Simulation summary

r2SCAN run on Ba2Ac2Si2O9 (space group P21/c, no. 14) finished: calculated least direct gap = 4.57 eV
r2SCAN run on ZrSn2 (space group Cmcm, no. 63), (151) surface finished: surface energy = 0.98 J/m²